DFT results

With HSE06 on r²SCAN geometries, we obtain for an O atom (bonded to 1 Ga and 2 Zn; 2.15 Å from the defect) at interstitial H (charge -1; as a hydroxyl; nearest metals Zn at 2.3 Å, Zn at 2.4 Å, In at 2.5 Å, Zn at 2.8 Å and Zn at 3.1 Å) in amorphous In-Ga-Zn oxide (In:Ga:Zn = 1:1:2) (remark: such values missed their lab check; a learned potential made the glass; metals trap two of the electrons, and in HSE06 such forms are almost never as stable as charge +1) a quadrupole coupling C_Q of ¹⁷O of 4.22 MHz.
With r2SCAN, we obtain for an O atom (bonded to 2 In and 1 Ga; to 2 In and 2 Ga without the defect; 2.08 Å from the defect) at interstitial H (charge -1; as a hydroxyl; nearest metals Ga at 2.5 Å, Ga at 2.7 Å, In at 2.7 Å, Zn at 2.7 Å and Ga at 2.8 Å) in InGaZnO₄ in the amorphous state (remark: such values missed their lab check; a learned potential made the glass; it may ionize in a larger cell; metals trap two of the electrons, and in HSE06 such forms are almost never as stable as charge +1; includes a lasting rearrangement of the glass) a quadrupole coupling C_Q of ¹⁷O of -4.38 MHz and a field-gradient asymmetry η of 0.77.
Calculations on an O atom (bonded to 2 In and 2 Zn; to 2 In and 1 Zn without the defect; 3.24 Å from the defect) at interstitial H (charge -1; as a hydroxyl; nearest metals In at 2.6 Å, Zn at 2.7 Å, In at 2.8 Å, Zn at 2.8 Å and Zn at 2.9 Å) in amorphous oxide of In and Zn in the atomic ratio 1:2 with HSE06 on r²SCAN geometries (remark: such values missed their lab check; a learned potential made the glass; metals trap two of the electrons, and in HSE06 such forms are almost never as stable as charge +1; includes a lasting rearrangement of the glass) yield a quadrupole coupling C_Q of ¹⁷O of 4.44 MHz.
With HSE06 on r²SCAN geometries, we obtain for an O atom (bonded to 3 In at 2.09 to 2.15 Å) (the lower in coupling of 2 such) in amorphous In-Ga-Zn oxide (In:Ga:Zn = 4:2:3) (defect-free, quenched sample 3) (remark: such values missed their lab check; a learned potential made the glass) a quadrupole coupling C_Q of ¹⁷O of 5.69 MHz.
With HSE06 on r²SCAN geometries, we obtain for an O atom (bonded to 1 In, 1 Ga and 1 Zn; 2.84 Å from the defect) at an O vacancy holding one H (charge +1; as H on metal; the missing O was bonded to 1 In and 2 Ga; nearest metals Zn at 2.0 Å, In at 2.3 Å, Ga at 2.7 Å, Ga at 3.1 Å and Ga at 3.4 Å) in amorphous In-Ga-Zn oxide (In:Ga:Zn = 1:4:1) (remark: such values missed their lab check; a learned potential made the glass; includes a lasting rearrangement of the glass; the sign means little, as η is near 1) a quadrupole coupling C_Q of ¹⁷O of 4.77 MHz.
Calculations on an O atom (bonded to 1 Ga and 3 Zn at 1.86 to 2.14 Å) in amorphous In-Ga-Zn-O (In:Ga:Zn = 2:1:3) (quenched, defect-free, sample ID 1) with HSE06 on r²SCAN geometries (remark: such values missed their lab check; a learned potential made the glass) yield a quadrupole coupling C_Q of ¹⁷O of -3.48 MHz.
Calculations on an O atom (bonded to 3 In and 1 Ga at 1.97 to 2.60 Å) in amorphous In-Ga-Zn-O (In:Ga:Zn = 2:1:2) (quenched, defect-free, sample ID 3) with HSE06 on r²SCAN geometries (remark: such values missed their lab check; a learned potential made the glass) yield a quadrupole coupling C_Q of ¹⁷O of 3.97 MHz.
With LAK on r²SCAN geometries, we obtain for an O atom (bonded to 2 In and 1 Ga; 3.42 Å from the defect) at an O vacancy (charge 0; the missing O was bonded to 2 In and 2 Ga; nearest metals Ga at 1.5 Å, Ga at 1.7 Å, In at 2.3 Å, In at 2.4 Å and Ga at 3.4 Å) in amorphous In-Ga-Zn-O (In:Ga:Zn = 4:1:1) (remark: such values missed their lab check; a learned potential made the glass; the structure isn't a minimum in HSE06) a quadrupole coupling C_Q of ¹⁷O of 3.62 MHz.
Calculations on an O atom (bonded to 1 In, 1 Ga and 2 Zn; 3.32 Å from the defect) at an O vacancy (charge 0; the missing O was bonded to 3 In and 1 Zn; nearest metals Zn at 1.7 Å, In at 2.1 Å, In at 2.1 Å, In at 2.6 Å and In at 3.5 Å) in amorphous In-Ga-Zn-O (In:Ga:Zn = 2:1:1) with r2SCAN (remark: such values missed their lab check; a learned potential made the glass; the sign means little, as η is near 1) yield a quadrupole coupling C_Q of ¹⁷O of 2.40 MHz and a field-gradient asymmetry η of 0.91.
With HSE06 on r²SCAN geometries, we obtain for an O atom (bonded to 2 In and 1 Ga; 2.35 Å from the defect) at an O vacancy (charge 0; the missing O was bonded to 1 In and 3 Ga; nearest metals In at 1.5 Å, Ga at 1.6 Å, Ga at 2.7 Å, Ga at 2.7 Å and Ga at 3.1 Å) in amorphous oxide of In and Ga in the atomic ratio 1:1 (remark: such values missed their lab check; a learned potential made the glass; includes a lasting rearrangement of the glass) a quadrupole coupling C_Q of ¹⁷O of 6.30 MHz.
With r2SCAN, we obtain for an O atom (bonded to 2 Ga and 1 Zn at 1.80 to 2.01 Å) in amorphous In-Ga-Zn-O (In:Ga:Zn = 1:3:6) (quenched, defect-free, sample ID 3) (remark: such values missed their lab check; a learned potential made the glass; the sign means little, as η is near 1) a quadrupole coupling C_Q of ¹⁷O of 5.51 MHz and a field-gradient asymmetry η of 0.92.
With HSE06 on r²SCAN geometries, we obtain for an O atom (bonded to 3 In and 1 Zn; 2.62 Å from the defect) at interstitial H (charge -1; as H on metal; nearest metals Zn at 1.6 Å, Zn at 1.8 Å, In at 2.6 Å, In at 2.8 Å and Zn at 3.2 Å) in amorphous In-Zn oxide (In:Zn = 1:1) (remark: such values missed their lab check; a learned potential made the glass; usually not the lowest form at this charge; includes a lasting rearrangement of the glass) a quadrupole coupling C_Q of ¹⁷O of -2.10 MHz.
Calculations on an O atom (bonded to 3 In and 1 Zn; 3.20 Å from the defect) at interstitial H (charge -1; as a hydroxyl; nearest metals In at 2.6 Å, Zn at 2.6 Å, In at 2.7 Å, In at 2.8 Å and Zn at 2.9 Å) in amorphous In-Ga-Zn-O (In:Ga:Zn = 10:1:1) with r2SCAN (remark: such values missed their lab check; a learned potential made the glass; it may ionize in a larger cell; metals trap two of the electrons, and in HSE06 such forms are almost never as stable as charge +1) yield a quadrupole coupling C_Q of ¹⁷O of 3.24 MHz and a field-gradient asymmetry η of 0.61.
With r2SCAN, we obtain for an O atom (bonded to 1 In and 3 Zn; to 2 In and 2 Zn without the defect; 2.03 Å from the defect) at an O vacancy holding one H (charge -1; as H on metal; the missing O was bonded to 1 In and 3 Zn; nearest metals Zn at 1.5 Å, Zn at 2.0 Å, Zn at 2.1 Å, In at 2.1 Å and In at 3.5 Å) in amorphous oxide of In and Zn in the atomic ratio 1:3 (remark: such values missed their lab check; a learned potential made the glass; it may ionize in a larger cell; metals trap two of the electrons, and in HSE06 such forms are almost never as stable as charge +1) a quadrupole coupling C_Q of ¹⁷O of -0.79 MHz and a field-gradient asymmetry η of 0.86.
Calculations on an O atom (bonded to 1 In, 2 Ga and 1 Zn; 2.69 Å from the defect) at interstitial H (charge -1; as H on metal; nearest metals Zn at 1.7 Å, In at 1.9 Å, In at 2.8 Å, Zn at 3.0 Å and Zn at 3.2 Å) in amorphous In-Ga-Zn-O (In:Ga:Zn = 3:1:2) with HSE06 on r²SCAN geometries (remark: such values missed their lab check; a learned potential made the glass; usually not the lowest form at this charge; includes a lasting rearrangement of the glass) yield a quadrupole coupling C_Q of ¹⁷O of -3.44 MHz.
Calculations on an O atom (bonded to 1 In, 2 Ga and 1 Zn; 2.55 Å from the defect) at an O vacancy holding two H (charge 0; as two H on metals; the missing O was bonded to 3 In; nearest metals In at 2.1 Å, In at 2.1 Å, In at 2.1 Å, Ga at 3.2 Å and Zn at 3.7 Å) in amorphous In-Ga-Zn oxide (In:Ga:Zn = 1:2:1) with LAK on r²SCAN geometries (remark: such values missed their lab check; a learned potential made the glass; the sign means little, as η is near 1) yield a quadrupole coupling C_Q of ¹⁷O of -2.75 MHz.
With r2SCAN, we obtain for an O atom (bonded to 2 In and 1 Ga; 3.90 Å from the defect) at interstitial H (charge -1; as a hydroxyl; nearest metals In at 2.6 Å, In at 2.8 Å, Ga at 2.9 Å, Ga at 3.0 Å and Ga at 3.4 Å) in amorphous oxide of In and Ga in the atomic ratio 1:2 (remark: such values missed their lab check; a learned potential made the glass; metals trap two of the electrons, and in HSE06 such forms are almost never as stable as charge +1) a quadrupole coupling C_Q of ¹⁷O of 5.66 MHz and a field-gradient asymmetry η of 0.35.
Calculations on an O atom (of a hydroxyl; neighbours In at 2.14 Å (which has 6 O), In at 2.31 Å (6 O); H at 0.968 Å; 0.97 Å from the defect) at interstitial H (charge -1; as a hydroxyl; nearest metals In at 2.6 Å, Ga at 2.8 Å, Ga at 2.8 Å, In at 2.9 Å and Ga at 3.0 Å) in amorphous oxide of In and Ga in the atomic ratio 3:1 with r2SCAN (remark: such values missed their lab check; a learned potential made the glass; it may ionize in a larger cell; metals trap two of the electrons, and in HSE06 such forms are almost never as stable as charge +1) yield a quadrupole coupling C_Q of ¹⁷O of -7.34 MHz and a field-gradient asymmetry η of 0.32.
With HSE06 on r²SCAN geometries, we obtain for an O atom (bonded to 1 In and 3 Zn; 3.73 Å from the defect) at an O vacancy (charge +2; the missing O was bonded to 3 Ga; nearest metals Ga at 1.9 Å, Ga at 1.9 Å, Ga at 2.4 Å, Zn at 2.7 Å and Zn at 3.1 Å) in amorphous In-Ga-Zn-O (In:Ga:Zn = 1:3:2) (remark: such values missed their lab check; a learned potential made the glass) a quadrupole coupling C_Q of ¹⁷O of 2.34 MHz.
Calculations on an O atom (bonded to 4 In; 3.90 Å from the defect) at an O vacancy (charge +2; the missing O was bonded to 4 In; nearest metals In at 2.1 Å, In at 2.2 Å, In at 2.3 Å, In at 2.3 Å and In at 3.4 Å) in amorphous oxide of In and Zn in the atomic ratio 5:1 with r2SCAN (remark: such values missed their lab check; a learned potential made the glass; includes a lasting rearrangement of the glass) yield a quadrupole coupling C_Q of ¹⁷O of -1.30 MHz and a field-gradient asymmetry η of 0.67.
Calculations on an O atom (bonded to 1 In, 1 Ga and 2 Zn; 3.34 Å from the defect) at an O vacancy holding two H (charge 0; as two H on metals; the missing O was bonded to 1 In and 3 Zn; nearest metals Zn at 1.9 Å, Zn at 2.1 Å, Zn at 2.3 Å, In at 2.6 Å and Zn at 3.1 Å) in amorphous In-Ga-Zn-O (In:Ga:Zn = 1:1:4) with HSE06 on r²SCAN geometries (remark: such values missed their lab check; a learned potential made the glass) yield a quadrupole coupling C_Q of ¹⁷O of -2.06 MHz.
Calculations on an O atom (bonded to 1 Ga and 2 Zn at 1.83 to 1.93 Å) in amorphous Ga-Zn oxide (Ga:Zn = 1:2) (defect-free, quenched sample 1) with r²SCAN with semicore states (remark: such values missed their lab check; a learned potential made the glass) yield a quadrupole coupling C_Q of ¹⁷O of 4.78 MHz.